Holes in ThRhSb [F4̄3m, #216] was studied in HSE06 with spin–orbit coupling, where its Seebeck coefficient at 600 K (doping 1e+18 per cm³) equals 606 μV/K, its Seebeck coefficient at 600 K (doping 1e+19 per cm³) equals 411 μV/K, its Seebeck coefficient at 600 K (doping 1e+20 per cm³) equals 241 μV/K and its Seebeck coefficient at 600 K (doping 1e+21 per cm³) equals 131 μV/K.

Electrons in CsSb₂S₄ [P1̄, #2] was studied in HSE06 with spin–orbit coupling, where its Seebeck coefficient at 600 K (doping 1e+18 per cm³) equals -566 μV/K, its Seebeck coefficient at 600 K (doping 1e+19 per cm³) equals -368 μV/K, its Seebeck coefficient at 600 K (doping 1e+20 per cm³) equals -180 μV/K and its Seebeck coefficient at 600 K (doping 1e+21 per cm³) equals -42 μV/K.

Within HSE06 with spin–orbit coupling, electrons in rhombohedral perovskite LaAlO₃ is found to have a Seebeck coefficient at 600 K (doping 1e+18 per cm³) of -572 μV/K, a Seebeck coefficient at 600 K (doping 1e+19 per cm³) of -375 μV/K, a Seebeck coefficient at 600 K (doping 1e+20 per cm³) of -187 μV/K and a Seebeck coefficient at 600 K (doping 1e+21 per cm³) of -52 μV/K.

Electrons in antiperovskite Sr₃SnO was studied in r2SCAN with spin–orbit coupling (remark: The undoped crystal's own electrons and holes change the coefficient by 10 μV/K or more up to 10¹⁹ per cm³ at 300 K, up to 10¹⁹ at 600 K and up to 10²⁰ at 900 K, and the second set's often at heavier doping and lower temperature too. Those values, of which some even have their sign reversed, hang on the gap, and on giving electrons and holes the same relaxation time. r2SCAN usually makes a gap too narrow. HSE06 gives these bands no gap), where its Seebeck coefficient at 600 K (doping 1e+18 per cm³) equals -12 μV/K, its Seebeck coefficient at 600 K (doping 1e+19 per cm³) equals -85 μV/K and its Seebeck coefficient at 600 K (doping 1e+20 per cm³) equals -96 μV/K.

Within HSE06 with spin–orbit coupling, holes in TlIO₄ [I4₁/a, #88] is found to have a Seebeck coefficient at 600 K (doping 1e+18 per cm³) of 800 μV/K, a Seebeck coefficient at 600 K (doping 1e+19 per cm³) of 601 μV/K, a Seebeck coefficient at 600 K (doping 1e+20 per cm³) of 402 μV/K and a Seebeck coefficient at 600 K (doping 1e+21 per cm³) of 200 μV/K.

Within r2SCAN with spin–orbit coupling, holes in NaLiY2F8 [Cmcm] (remark: The holes are so heavy that they may hop rather than move in bands, which the calculation assumes) is found to have a Seebeck coefficient at 600 K (doping 1e+18 per cm³) of 837 μV/K, a Seebeck coefficient at 600 K (doping 1e+19 per cm³) of 638 μV/K, a Seebeck coefficient at 600 K (doping 1e+20 per cm³) of 440 μV/K and a Seebeck coefficient at 600 K (doping 1e+21 per cm³) of 246 μV/K.

Holes in K2NaGaAs2 [Ibam] was studied in r2SCAN with spin–orbit coupling, where its Seebeck coefficient at 600 K (doping 1e+18 per cm³) equals 714 μV/K, its Seebeck coefficient at 600 K (doping 1e+19 per cm³) equals 516 μV/K, its Seebeck coefficient at 600 K (doping 1e+20 per cm³) equals 321 μV/K and its Seebeck coefficient at 600 K (doping 1e+21 per cm³) equals 144 μV/K.

Electrons in CsSr₂Nb₃O₁₀ [P4/mmm, #123] was studied in HSE06 with spin–orbit coupling, where its Seebeck coefficient at 600 K (doping 1e+18 per cm³) equals -490 μV/K, its Seebeck coefficient at 600 K (doping 1e+19 per cm³) equals -292 μV/K and its Seebeck coefficient at 600 K (doping 1e+20 per cm³) equals -101 μV/K.

Within r2SCAN with spin–orbit coupling, electrons in MgCdZn₂S₄ [I4̄2m, #121] is found to have a Seebeck coefficient at 600 K (doping 1e+18 per cm³) of -388 μV/K, a Seebeck coefficient at 600 K (doping 1e+19 per cm³) of -200 μV/K and a Seebeck coefficient at 600 K (doping 1e+20 per cm³) of -65 μV/K.

Within HSE06 with spin–orbit coupling, electrons in YSc₂N₃ [P3̄m1, #164] is found to have a Seebeck coefficient at 600 K (doping 1e+18 per cm³) of -540 μV/K, a Seebeck coefficient at 600 K (doping 1e+19 per cm³) of -343 μV/K, a Seebeck coefficient at 600 K (doping 1e+20 per cm³) of -160 μV/K and a Seebeck coefficient at 600 K (doping 1e+21 per cm³) of -46 μV/K.

Electrons in CdZrF₆ [Fm3̄m, #225] was studied in HSE06 with spin–orbit coupling, where its Seebeck coefficient at 600 K (doping 1e+18 per cm³) equals -534 μV/K, its Seebeck coefficient at 600 K (doping 1e+19 per cm³) equals -337 μV/K, its Seebeck coefficient at 600 K (doping 1e+20 per cm³) equals -156 μV/K and its Seebeck coefficient at 600 K (doping 1e+21 per cm³) equals -51 μV/K.

Holes in La₃CuSnSe₇ [P6₃, #173] was studied in r2SCAN with spin–orbit coupling, where its Seebeck coefficient at 600 K (doping 1e+18 per cm³) equals 638 μV/K, its Seebeck coefficient at 600 K (doping 1e+19 per cm³) equals 440 μV/K, its Seebeck coefficient at 600 K (doping 1e+20 per cm³) equals 247 μV/K and its Seebeck coefficient at 600 K (doping 1e+21 per cm³) equals 74 μV/K.

Within r2SCAN with spin–orbit coupling, holes in K₃VO(CO₃)(O₂)₂ [Cm, #8] (remark: The holes are so heavy that they may hop rather than move in bands, which the calculation assumes) is found to have a Seebeck coefficient at 600 K (doping 1e+18 per cm³) of 798 μV/K, a Seebeck coefficient at 600 K (doping 1e+19 per cm³) of 600 μV/K, a Seebeck coefficient at 600 K (doping 1e+20 per cm³) of 401 μV/K and a Seebeck coefficient at 600 K (doping 1e+21 per cm³) of 196 μV/K.

Electrons in Ge₃TeSe₂ [P2₁/m, #11] was studied in HSE06 with spin–orbit coupling, where its Seebeck coefficient at 600 K (doping 1e+18 per cm³) equals -369 μV/K, its Seebeck coefficient at 600 K (doping 1e+19 per cm³) equals -298 μV/K, its Seebeck coefficient at 600 K (doping 1e+20 per cm³) equals -138 μV/K and its Seebeck coefficient at 600 K (doping 1e+21 per cm³) equals -83 μV/K.

Within r2SCAN with spin–orbit coupling, holes in Sr₂ZnF₆ [Cmce, #64] (remark: The holes are so heavy that they may hop rather than move in bands, which the calculation assumes) is found to have a Seebeck coefficient at 600 K (doping 1e+18 per cm³) of 845 μV/K, a Seebeck coefficient at 600 K (doping 1e+19 per cm³) of 647 μV/K, a Seebeck coefficient at 600 K (doping 1e+20 per cm³) of 448 μV/K and a Seebeck coefficient at 600 K (doping 1e+21 per cm³) of 247 μV/K.

Within r2SCAN with spin–orbit coupling, electrons in beta-B₂O₃ [Cmc2₁, #36] is found to have a Seebeck coefficient at 600 K (doping 1e+18 per cm³) of -533 μV/K, a Seebeck coefficient at 600 K (doping 1e+19 per cm³) of -337 μV/K, a Seebeck coefficient at 600 K (doping 1e+20 per cm³) of -163 μV/K and a Seebeck coefficient at 600 K (doping 1e+21 per cm³) of -109 μV/K.

Within HSE06 with spin–orbit coupling, holes in YAgP₂S₆ [P3̄1c, #163] is found to have a Seebeck coefficient at 600 K (doping 1e+18 per cm³) of 776 μV/K, a Seebeck coefficient at 600 K (doping 1e+19 per cm³) of 578 μV/K, a Seebeck coefficient at 600 K (doping 1e+20 per cm³) of 380 μV/K and a Seebeck coefficient at 600 K (doping 1e+21 per cm³) of 185 μV/K.

Within HSE06 with spin–orbit coupling, holes in CaAg₂F₈ [I422, #97] is found to have a Seebeck coefficient at 600 K (doping 1e+18 per cm³) of 776 μV/K, a Seebeck coefficient at 600 K (doping 1e+19 per cm³) of 578 μV/K, a Seebeck coefficient at 600 K (doping 1e+20 per cm³) of 381 μV/K and a Seebeck coefficient at 600 K (doping 1e+21 per cm³) of 198 μV/K.

Within r2SCAN with spin–orbit coupling, holes in MgGe₂Se₃ [Immm, #71] (remark: The undoped crystal's own electrons and holes change the coefficient by 10 μV/K or more up to 10¹⁹ per cm³ at 900 K, and the second set's often at heavier doping and lower temperature too. Those values hang on the gap, and on giving electrons and holes the same relaxation time. r2SCAN usually makes a gap too narrow. HSE06 gives these bands a gap of 0.88 eV) is found to have a Seebeck coefficient at 600 K (doping 1e+18 per cm³) of 462 μV/K, a Seebeck coefficient at 600 K (doping 1e+19 per cm³) of 273 μV/K, a Seebeck coefficient at 600 K (doping 1e+20 per cm³) of 123 μV/K and a Seebeck coefficient at 600 K (doping 1e+21 per cm³) of 70 μV/K.

Holes in Sr₃Al₂WO₉ [P3̄m1, #164] was studied in r2SCAN with spin–orbit coupling, where its Seebeck coefficient at 600 K (doping 1e+18 per cm³) equals 760 μV/K, its Seebeck coefficient at 600 K (doping 1e+19 per cm³) equals 562 μV/K, its Seebeck coefficient at 600 K (doping 1e+20 per cm³) equals 369 μV/K and its Seebeck coefficient at 600 K (doping 1e+21 per cm³) equals 203 μV/K.

Holes in Ba₂SnTe₂S₂ [P2₁/m, #11] was studied in HSE06 with spin–orbit coupling, where its Seebeck coefficient at 600 K (doping 1e+18 per cm³) equals 519 μV/K, its Seebeck coefficient at 600 K (doping 1e+19 per cm³) equals 324 μV/K, its Seebeck coefficient at 600 K (doping 1e+20 per cm³) equals 150 μV/K and its Seebeck coefficient at 600 K (doping 1e+21 per cm³) equals 39 μV/K.

Within HSE06 with spin–orbit coupling, holes in PdIn6Ga2O8 [Fm-3m] (remark: The holes are so heavy that they may hop rather than move in bands, which the calculation assumes) is found to have a Seebeck coefficient at 600 K (doping 1e+18 per cm³) of 882 μV/K, a Seebeck coefficient at 600 K (doping 1e+19 per cm³) of 684 μV/K, a Seebeck coefficient at 600 K (doping 1e+20 per cm³) of 485 μV/K and a Seebeck coefficient at 600 K (doping 1e+21 per cm³) of 284 μV/K.

Within HSE06 with spin–orbit coupling, electrons in Ag₂Ga₂GeO₆ [C2/m, #12] is found to have a Seebeck coefficient at 600 K (doping 1e+18 per cm³) of -469 μV/K, a Seebeck coefficient at 600 K (doping 1e+19 per cm³) of -274 μV/K and a Seebeck coefficient at 600 K (doping 1e+20 per cm³) of -107 μV/K.

Holes in pekovite (SrSi₂B₂O₈) was studied in HSE06 with spin–orbit coupling (remark: The holes are so heavy that they may hop rather than move in bands, which the calculation assumes), where its Seebeck coefficient at 600 K (doping 1e+18 per cm³) equals 858 μV/K, its Seebeck coefficient at 600 K (doping 1e+19 per cm³) equals 659 μV/K, its Seebeck coefficient at 600 K (doping 1e+20 per cm³) equals 461 μV/K and its Seebeck coefficient at 600 K (doping 1e+21 per cm³) equals 262 μV/K.

Holes in Cd₄SeS₃ [Pmn2₁, #31] was studied in r2SCAN with spin–orbit coupling, where its Seebeck coefficient at 600 K (doping 1e+18 per cm³) equals 660 μV/K, its Seebeck coefficient at 600 K (doping 1e+19 per cm³) equals 463 μV/K, its Seebeck coefficient at 600 K (doping 1e+20 per cm³) equals 272 μV/K and its Seebeck coefficient at 600 K (doping 1e+21 per cm³) equals 116 μV/K.

Holes in Bi₄Nb₂O₁₁ [P1̄, #2] was studied in HSE06 with spin–orbit coupling (remark: The holes are so heavy that they may hop rather than move in bands, which the calculation assumes), where its Seebeck coefficient at 600 K (doping 1e+18 per cm³) equals 756 μV/K, its Seebeck coefficient at 600 K (doping 1e+19 per cm³) equals 557 μV/K, its Seebeck coefficient at 600 K (doping 1e+20 per cm³) equals 358 μV/K and its Seebeck coefficient at 600 K (doping 1e+21 per cm³) equals 157 μV/K.

Within r2SCAN with spin–orbit coupling, electrons in MgZn₃Se₄ [I4̄2m, #121] is found to have a Seebeck coefficient at 600 K (doping 1e+18 per cm³) of -345 μV/K, a Seebeck coefficient at 600 K (doping 1e+19 per cm³) of -163 μV/K and a Seebeck coefficient at 600 K (doping 1e+20 per cm³) of -50 μV/K.

Within HSE06 with spin–orbit coupling, holes in Cd2Ta2O7 [Fd-3m] is found to have a Seebeck coefficient at 600 K (doping 1e+18 per cm³) of 814 μV/K, a Seebeck coefficient at 600 K (doping 1e+19 per cm³) of 616 μV/K, a Seebeck coefficient at 600 K (doping 1e+20 per cm³) of 417 μV/K and a Seebeck coefficient at 600 K (doping 1e+21 per cm³) of 217 μV/K.

Holes in perovskite NaMgH₃ was studied in r2SCAN with spin–orbit coupling, where its Seebeck coefficient at 600 K (doping 1e+18 per cm³) equals 656 μV/K, its Seebeck coefficient at 600 K (doping 1e+19 per cm³) equals 458 μV/K, its Seebeck coefficient at 600 K (doping 1e+20 per cm³) equals 271 μV/K and its Seebeck coefficient at 600 K (doping 1e+21 per cm³) equals 142 μV/K.

Holes in Ga₂Al₄O₉ [P3̄c1, #165] was studied in HSE06 with spin–orbit coupling, where its Seebeck coefficient at 600 K (doping 1e+18 per cm³) equals 809 μV/K, its Seebeck coefficient at 600 K (doping 1e+19 per cm³) equals 611 μV/K, its Seebeck coefficient at 600 K (doping 1e+20 per cm³) equals 413 μV/K and its Seebeck coefficient at 600 K (doping 1e+21 per cm³) equals 218 μV/K.

Electrons in BeGeAsP [I2₁2₁2₁, #24] was studied in r2SCAN with spin–orbit coupling (remark: The undoped crystal's own electrons and holes change the coefficient by 10 μV/K or more up to 10¹⁸ per cm³ at 900 K, and the second set's often at heavier doping and lower temperature too. Those values hang on the gap, and on giving electrons and holes the same relaxation time. r2SCAN usually makes a gap too narrow. HSE06 gives these bands a gap of 1.32 eV), where its Seebeck coefficient at 600 K (doping 1e+18 per cm³) equals -539 μV/K, its Seebeck coefficient at 600 K (doping 1e+19 per cm³) equals -344 μV/K, its Seebeck coefficient at 600 K (doping 1e+20 per cm³) equals -171 μV/K and its Seebeck coefficient at 600 K (doping 1e+21 per cm³) equals -74 μV/K.

Within HSE06 with spin–orbit coupling, holes in LiBa₂B₅O₁₀ [P2₁/m, #11] is found to have a Seebeck coefficient at 600 K (doping 1e+18 per cm³) of 760 μV/K, a Seebeck coefficient at 600 K (doping 1e+19 per cm³) of 562 μV/K, a Seebeck coefficient at 600 K (doping 1e+20 per cm³) of 364 μV/K and a Seebeck coefficient at 600 K (doping 1e+21 per cm³) of 168 μV/K.